DFT results

bare Ru(0001) versus methylated amorphous SiO<sub>2</sub> (a model of SiOCH), with 2.8 Si-CH<sub>3</sub> and 1.4 OH per nm², initial uptake of dicarbonyl(cyclopentadienyl)(ethyl)ruthenium after the inhibitor acetic acid (100 Pa; a layer with a one-molecule gap in each cell wherever it stays, which leaves SiOCH with none), P<sub>prec</sub> = 10 Pa
functional: transition-state theory on optB88-vdW//r2SCAN+rVV10 (no better than guessing on published processes)
remark: r2SCAN+rVV10 missed its lab check on sticking probabilities; first steps on ideal surfaces, not a film's selectivity; one patch of a glass that a learned potential made; the slab may have a lower form; this approach missed its lab check on selectivity; uptake on Ru(0001) is rough
log10 of the uptake rate on Ru(0001) over that on SiOCH (150 °C): -2.3
log10 of the uptake rate on Ru(0001) over that on SiOCH (250 °C): -3.1
log10 of the uptake rate on Ru(0001) over that on SiOCH (350 °C): -3.5

4H-SiC in P63mc, Cu on Si's site, 4H polytype, charge +1, spin 1, on the hexagonal site of Si, about C1 symmetry, nucleus: C with 4 Si at 1.88 to 1.89 Å, 2.98 Å from the atom with the most spin
functional: r2SCAN on HSE06 geometries
net spin on the atom (in its Voronoi cell): 0.042 electrons

amorphous InGaZnO4 of low density (5.24 g/cm³), O atom (neighbours Ga at 2.00 Å (which has 5 O), Zn at 2.03 Å (5 O), Zn at 2.08 Å (4 O), In at 2.10 Å (4 O); 2.91 Å from the defect) at an O vacancy (charge +2; the missing O was bonded to 1 In, 1 Ga and 1 Zn; nearest metals In at 2.6 Å, Zn at 2.9 Å and Zn at 3.4 Å), 1 eV broadening, energy scale calibrated to ZnO's measured peak
functional: r2SCAN with a full core hole
remark: such values missed their lab check; a learned potential made the glass; includes a lasting rearrangement of the glass
onset of the O K-edge absorption (where the cross-section reaches 0.25 Mb): 530.94 eV
centroid of the O K-edge absorption (over 528 to 548 eV): 538.38 eV
peak energy of the O K-edge absorption (1st of 2 peaks): 531.3 eV
peak energy of the O K-edge absorption (2nd of 2 peaks): 534.8 eV

Cu atom inserted into amorphous ZnSnO<sub>3</sub>, in charge state +2, E<sub>F</sub> = (E<sub>VBM</sub> + E<sub>CBM</sub>)/2, averaged over the most favourable site per cell
functional: PBEsol on r2SCAN geometries
remark: not checked against measurements; a learned potential made the glass
solution energy (against bulk Cu): -0.47 eV
solution energy (against a free Cu atom): -4.55 eV

decomposition of surface-bound Ni(CH<sub>3</sub>N(CH<sub>3</sub>)CH<sub>2</sub>C(CH<sub>3</sub>)O) to adsorbed Ni and adsorbed CH<sub>3</sub>N(CH<sub>3</sub>)CH<sub>2</sub>C(CH<sub>3</sub>)O on nickel (111)
functional: r2SCAN+rVV10//rev-vdW-DF2
remark: the same calculation in rev-vdW-DF2 missed its lab check; close to its periodic image, so may depend on the cell's size
activation barrier from the adsorbed reactant: 0.35 eV

the reaction SiCl2* → SiCl* + Cl* on Rh(111)
functional: rev-vdW-DF2
remark: not checked against measurements
reaction energy (each species adsorbed separately): -0.59 eV

aqueous [Fe(OH)3(H2O)3], distorted octahedral, sextet
functional: ωB97M-V/SMD//B3LYP-D4 with no outer waters
intrinsic atomic orbital charge on Fe: 1.85 e
mean intrinsic atomic orbital charge per water ligand: 0.08 e
mean intrinsic atomic orbital charge per hydroxide ligand: -0.69 e
intrinsic atomic orbital charge on the most positive H: 0.428 e
spin population on Fe: 4.26

SiO<sub>2</sub>/GaN(1-100) interface, N atom (bonded to 4 Ga at 1.92 to 1.95 Å; 1.7 Å into the GaN from the interface) in a stack
functional: HSE
remark: one small model of the interface
intrinsic-atomic-orbital (IAO) charge of N (ground state): -0.88 e

Ru(0001) (clean surface), reaction HfCp2Cl2 → C10H9Cl2Hf* + H* (by C-H scission; HfCp2Cl2 = dichlorobis(cyclopentadienyl)hafnium) at a full inhibitor layer of acetic acid (bound by AcOH → C2H3O2* + ½ H2; 7.6 per nm²), less one molecule per cell,, surface cell area 1.57 nm², p = 10 Pa
functional: transition-state theory on r2SCAN+rVV10
remark: not checked against measurements; with estimated vibrations
log10 of the prefactor of the reaction from the adsorbed state in s⁻¹ (250 °C): 12.2
log10 of the rate constant of the reaction from the adsorbed state in s⁻¹ (250 °C): -9.5

a-SiO<sub>2</sub> with CH<sub>3</sub> bonded to surface Si at 4.1 groups/nm², reacted HfCl4 (split into Cl3Hf (on O) and Cl (on Si)), areal coverage of 0.69 per square nanometer
functional: r2SCAN on r2SCAN+rVV10 geometries
remark: one small patch, and a learned potential made the glass; other products may be lower
shift of the vacuum level by the adsorbate (relative to the adsorbate-free surface): 0.60 eV

Ti(OiPr)4 adsorbed on hydroxylated α-Al2O3(0001), with 15.3 bridging OH per nm², intact molecule, surface coverage 0.73 nm^-2
functional: r2SCAN+rVV10
net Bader charge on the adsorbate: 0.02 e
vacuum level shift on adsorption: -0.35 eV

isolated Mo_ad on Cu(110) (biaxial tension, ε = 3%)
functional: r2SCAN+rVV10
remark: not checked against measurements; the adatom is metastable, as it's lower once it enters or rearranges the surface
hopping diffusion barrier in the easiest direction: 0.144 eV
hopping diffusion barrier in the second easiest direction: 1.265 eV
barrier for exchange with a surface atom: 0.245 eV

a-Si<sub>3</sub>N<sub>4</sub> with 4.3 NH<sub>2</sub>/nm² and 4.3 NH/nm², O atom (in C2H4O; bonded to C, and to Si of the surface) of reacted MeCHO (inserted into a surface Si-N bond), areal coverage of 0.86 per square nanometer
functional: HSE06 ΔSCF on r2SCAN+rVV10 geometries
remark: not checked against measurements; one small patch, and a learned potential made the glass; the surface is metastable, as it has a lower form; other products may be lower
core-level O 1s binding-energy shift (relative to O bonded to C in gaseous MeCHO): -3.13 eV

m-HfO<sub>2</sub>, Li<sub>i</sub> center, overall spin moment 0 μB when the defect charge is +1, 1 μB when it is 0
functional: r²SCAN
remark: one charge is never the lowest (negative U); such energies were too low in their lab check
vertical photoionization energy (electron release from charge 0): 0.84 eV

S in place of one Al atom in the top plane of the Al/Sc-terminated Al3Sc(111) surface
functional: rev-vdW-DF2
remark: metastable, as the impurity lies lower away from the site
height of S above the clean surface's top atoms: 0.10 Å
displacement of S from the lattice site: 0.68 Å
distance from S to the nearest Al: 2.56 Å
distance from S to the nearest Sc: 2.77 Å
Bader charge of S: -1.42 e
largest displacement of a host atom: 0.22 Å

oxygen vacancy after H addition in the near-interface region of Al<sub>2</sub>O<sub>3</sub> (amorphous) on In<sub>2</sub>O<sub>3</sub>(001) (bixbyite), 7.3 Å away from interface 1, within the bixbyite In<sub>2</sub>O<sub>3</sub>
functional: HISS
remark: one site in one model; one charge is only metastable; the passivant doesn't stay bonded at the defect; its depth differs with its charge; the same calculation in HSE06 missed its lab check
transition level above valence band of bixbyite In2O3 (+3/+2): 3.87 eV

amorphous Ga2O3, O atom (bonded to 3 Ga; 2.61 Å from the defect) at an O vacancy holding one H (charge -1; as H on metal; the missing O was bonded to 3 Ga; nearest metals Ga at 1.5 Å, Ga at 1.7 Å, Ga at 2.2 Å, Ga at 2.9 Å and Ga at 3.4 Å)
functional: r²SCAN
remark: such values missed their lab check; a learned potential made the glass; metals trap two of the electrons, and in HSE06 such forms are almost never as stable as charge +1; includes a lasting rearrangement of the glass
quadrupole coupling C_Q of ¹⁷O: 5.40 MHz
field-gradient asymmetry η: 0.20

gaseous RhH(CO)4, name: tetracarbonylhydridorhodium
functional: ωB97X-D3(BJ)
Rh-H distance: 1.575 Å
shortest Rh-C distance (center to ligand): 1.957 Å
longest Rh-C distance (center to ligand): 1.979 Å
smallest C-Rh-C angle: 97 degrees
largest C-Rh-C angle: 119 degrees
smallest C-Rh-H angle: 83 degrees

an isolated pair of neutral Cr and Mn atoms, lowest electronic state found, spin-unrestricted
functional: scalar-relativistic MP2
remark: unlike r2SCAN's
net number of unpaired spins (1.6 Å apart): 3

Hf<sub>0.5</sub>Zr<sub>0.5</sub>O<sub>2</sub>, tetragonal, S.G. P42/nmc, cation sites 6.25% Al and 3.12% W, fully relaxed, single Zr<sub>15</sub>Hf<sub>14</sub>Al<sub>2</sub>WO<sub>64</sub> SQS
functional: r²SCAN
remark: the same calculation in r2SCAN+rVV10 missed its lab check; the tetragonal cell is distorted, and is tetragonal only on average; the cell is held, and may deform if free
mean static permittivity (at fixed strain): 61.6
lowest principal static permittivity (at fixed strain): 19.1
middle principal static permittivity (at fixed strain): 52.9
highest principal static permittivity (at fixed strain): 112.8

dissociation of adsorbed TiH into adsorbed Ti and adsorbed H on N/Ti-terminated TiN(100)
functional: harmonic transition-state theory on r2SCAN+rVV10//rev-vdW-DF2
remark: the same calculation in rev-vdW-DF2 missed its lab check on barriers
log10 of the forward rate constant in s⁻¹ (200 °C): -0.1
log10 of the forward rate constant in s⁻¹ (300 °C): 2.1
log10 of the forward rate constant in s⁻¹ (400 °C): 3.7
log10 of the backward rate constant in s⁻¹ (300 °C, per site at unit coverages): 11.7

amorphous In-Zn oxide (In:Zn = 5:1), In atom (with a share of the trapped electrons; neighbours O at 2.04, 2.06, 2.08 and 2.13 Å; nearest metal In at 3.02 Å; 2.73 Å from the defect) at an O vacancy (charge 0; the missing O was bonded to 3 In and 1 Zn; nearest metals In at 1.8 Å, Zn at 2.4 Å, In at 2.6 Å, In at 2.7 Å and In at 3.0 Å)
functional: HSE06 on r2SCAN geometries
remark: such values missed their lab check, which had only other elements; a learned potential made the glass; it may ionize in a larger cell; the sign means little, as η is near 1
quadrupole coupling C_Q of ¹¹⁵In: 360 MHz
field-gradient asymmetry η: 0.90

RuAl in Pm-3m
functional: PBEsol + non-self-consistent spin-orbit coupling on rescaled r2SCAN geometries
remark: not checked against measurements
bulk ballistic conductance per area at 300 K (along [100]): 1.26 ×10¹⁵ S/m²

the reaction CH3N(CH2)CHCN(CH3)CH3* + O* → CH3N(CH)CHCN(CH3)CH3* + OH* on Co(0001)
functional: rev-vdW-DF2
remark: this method missed its lab check
activation barrier from the separately adsorbed reactants: 1.25 eV